First-principles data

compound & symmetry & system & method & remark & energy of formation [eV] \\
\hline
SrIr₆SiAs₃ & P6̄m2, No. 187 & neutral iridium antisite on the arsenic site, relative to the pure elements, supercell of 33 atoms & HSE06 & doubtful: it includes the strain energy of another functional's geometry & 2.53 \\
indium gallium aluminum antimonide (InGa₄AlSb₆) & Cm, No. 8 & neutral antimony vacancy (site 2 of 4), relative to the pure elements, supercell of 36 atoms & HSE06 & doubtful: it includes the strain energy of another functional's geometry & 3.64 \\
Au-In compound AuIn & P2₁/m, No. 11 & neutral gold vacancy, Au-rich case, periodic cell with 24 atoms & r2SCAN & - & 0.92 \\
Ta2NbNi3Al6 & Cm & neutral Nb-on-Al antisite (site 1 of 6), 36-atom cell, from the pure elements & LDA & doubtful: it includes the strain energy of another functional's geometry & 0.01 \\
hafnium zirconium titanium selenide (Hf₂ZrTiSe₈) & P3m1, No. 156 & neutral selenium vacancy (site 6 of 8), relative to the pure elements, supercell of 36 atoms & optB88-vdW & doubtful: it includes the strain energy of another functional's geometry & 3.77 \\
tin platinum sulfide (Sn₃PtS₈) & R3̄m, No. 166 & neutral sulfur antisite on the tin site, relative to the pure elements, supercell of 24 atoms & LDA & doubtful: it includes the strain energy of another functional's geometry & 2.27 \\
BiSb₂GaTe₆ & Cm, No. 8 & neutral antimony vacancy (site 2 of 2), relative to the pure elements, supercell of 30 atoms & HSE06 & doubtful: it includes the strain energy of another functional's geometry & 1.79 \\
calcium palladium germanide (Ca₅Pd₂Ge) & Fmmm, No. 69 & neutral calcium vacancy (site 1 of 3), relative to the pure elements, supercell of 32 atoms & HSE06 & doubtful: it includes the strain energy of another functional's geometry & 0.98 \\
Ru-Pt-Ag compound Ru₂PtAg & Cm, No. 8 & neutral ruthenium antisite on the platinum site, relative to the pure elements, supercell of 36 atoms & r2SCAN+D3(BJ) & - & 0.62 \\
Hf-Pt-Ni compound HfPtNi₄ & F4̄3m, No. 216 & neutral hafnium antisite on the nickel site, relative to the pure elements, supercell of 24 atoms & rMS-RPBEl & doubtful: it includes the strain energy of another functional's geometry & 0.22 \\
Ta-Rh-Cu-Ga compound TaRhCuGa & F4̄3m, No. 216 & neutral copper vacancy, relative to the pure elements, supercell of 32 atoms & PET-MAD-S 1.6 (machine-learned potential) & - & 0.15 \\
Si₃C₂Ge & Pmn2₁, No. 31 & neutral silicon antisite on the germanium site, relative to the pure elements, supercell of 24 atoms & PBEsol & - & -0.16 \\
Pt₅S₅Se₄Te & P3m1, No. 156 & neutral platinum vacancy (site 5 of 5), relative to the pure elements, supercell of 45 atoms & HSE06+D3(BJ) & doubtful: it includes the strain energy of another functional's geometry & 4.57 \\
Mg4IrCu3 & P4/mmm & neutral Cu vacancy (site 3 of 3), 32-atom cell, from the pure elements & PET-OMat-S (machine-learned potential) & - & 0.33 \\
Mn-Co-Ga compound MnCo₃Ga₂ & Cmmm, No. 65 & neutral gallium antisite on the manganese site, relative to the pure elements, supercell of 24 atoms & r2SCAN & - & -0.02 \\
Au14CuIn & Amm2 & neutral Au vacancy (site 1 of 7), 32-atom cell, from the pure elements & SG4 & - & 0.71 \\